DFT results

Formula  Case  Theory  Remark  Result
interfacial Zn in the Rh(111)/Al<sub>2</sub>O<sub>3</sub>(0001) coincidence interface (alpha polymorph of Al<sub>2</sub>O<sub>3</sub>, Al-terminated)  areal solute density 1/0.75 nm⁻², commensurate 3:1 surface cells, θ = 30°, ε(Al<sub>2</sub>O<sub>3</sub>) = -2.2%, -2.2%  r2SCAN meta-GGA  this method missed its lab check; an idealized interface, with no sites tried inside the Al2O3; the cell's two interfaces act on each other across the thin layer; the host has moments that may be an artifact  change in Griffith work of interfacial separation per solute atom (Rice-Wang, negative if embrittling), solute on the rhodium fracture surface -0.24 eV; work of separation with solute minus that without, per area (solute on the Rh side of the fracture) -0.05 J m⁻²
Mo at the Σ27(115)[1-10] STGB in fcc Cu  1.00 nm² per solute atom  r2SCAN meta-GGA  only its sign was checked against measurements  Δ(2γ_int) per solute atom in the Rice-Wang model, solute at its most stable site on either fracture surface (negative = embrittling) 0.28 eV; change in work of separation per unit area (solute at its most stable site on either fracture surface) 0.05 J m⁻²
Ca solute atom at the Σ9 (114) symmetric tilt grain boundary about the [1-10] axis in body-centred cubic Mo  0.84 nm² per solute atom  RPBE  only its sign in r2SCAN was checked against measurements  change in ideal work of separation per segregant atom, Rice-Wang thermodynamic model, segregant remaining at its as-fractured site (negative if embrittling) -1.48 eV
N at the Mo(110)/β-Si<sub>3</sub>N<sub>4</sub>(0001) coincidence interface  areal solute density 1/1.05 nm⁻², commensurate 15:2 surface cells, θ = 19.5°, ε(Si<sub>3</sub>N<sub>4</sub>) = 3.6%, 1.5%  r2SCAN meta-GGA  this method missed its lab check; an idealized interface, with no sites tried inside the Si3N4; the fracture surfaces are metastable; may not be fully relaxed; the parted face has a broken bond, near which the guest sits; includes a transfer of charge that parted faces wouldn't have  effect of solute on work of separation, per solute atom, Rice-Wang (positive = cohesion-enhancing, negative = embrittling), Si<sub>3</sub>N<sub>4</sub>-side fracture surface carrying the solute 1.12 eV; ΔW<sub>sep</sub>/A, solute on the Si<sub>3</sub>N<sub>4</sub> fracture surface 0.17 J m⁻²
In segregated at the Σ5 (310)[001] symmetric tilt grain boundary in fcc Ir  0.94 nm² per solute atom  RPBE  only its sign in r2SCAN was checked against measurements  change in ideal work of separation per segregant atom, Rice-Wang thermodynamic model, segregant remaining at its as-fractured site (negative if embrittling) -0.89 eV
Na-segregated Mo(001)/TiN(001) coincidence interface  areal solute density 1/0.79 nm⁻², commensurate 8:9 surface cells, θ = 45°, ε(TiN) = -0.7%, -0.7%  DFT (PBEsol)  the same calculation in r2SCAN missed its lab check; an idealized interface, with no sites tried inside the TiN  effect of solute on work of separation, per solute atom, Rice-Wang (positive = cohesion-enhancing, negative = embrittling), TiN-side fracture surface carrying the solute -1.06 eV
WC-type TaN with Al substituted on Ta sites at the (11-22) twin boundary  0.84 nm² per solute atom  DFT (PBEsol)  not checked against measurements  Δ(2γ_int) per solute atom in the Rice-Wang model, solute at its most stable site on either fracture surface (negative = embrittling) -1.31 eV
Ta substituting for Co at the coincidence interface of Si-terminated CoSi2(111) with two sheets of graphene  one solute atom per 1.10 nm², matched at 3:7 surface cells, rotated by 10.9°, graphene strained by 0.1% and 0.1%  RPBE+D4  the same calculation in r2SCAN missed its lab check; an idealized interface, with no sites tried inside the graphene; a lower, rearranged form isn't counted  effect of solute on work of separation, per solute atom, Rice-Wang (positive = cohesion-enhancing, negative = embrittling), CoSi<sub>2</sub>-side fracture surface carrying the solute 0.08 eV